At the DD-PBE0 on HSE06 geometries level, a Sc dopant on a Hf site (ScHf) in hafnium(IV) oxide (Pca21, #29) (charge 0, spin 1/2, about C1 symmetry, nucleus: Sc with 7 O at 2.11 to 2.31 Å, part of the defect, 2.16 Å from the atom with the most spin) (remark: a lower, rearranged state exists; the electron may be partly the host's own) shows an atomic spin population (Voronoi partitioning) of -0.011 electrons.
At the DD-PBE0 on HSE06 geometries level, the Ti–N complex (Ti_Si–N_i) in 4H-carborundum (4H polytype, charge 0, spin 1/2, on the quasi-cubic site of Si, about Cs symmetry, nucleus: Si with 4 C at 1.85 to 1.89 Å, 2.65 Å from the atom with the most spin, mean of 2 alike) shows an atomic spin population (Voronoi partitioning) of 0.062 electrons.